Computed values

compound & system & functional & remark & reaction energy (each species adsorbed separately) [eV] \\
\hline
the reaction BF* → B* + F* on Ir(100) & - & r2SCAN+rVV10//rev-vdW-DF2 & not checked against measurements & 1.08 \\
dissociation of adsorbed CH3CH2OH into adsorbed CH2CH2OH and H on CO-precovered Mo(110) (10.7 CO per nm²) & slab area 1.12 × 10⁻¹⁴ cm² per cell & RPBE//rev-vdW-DF2 & not checked against measurements & 0.89 \\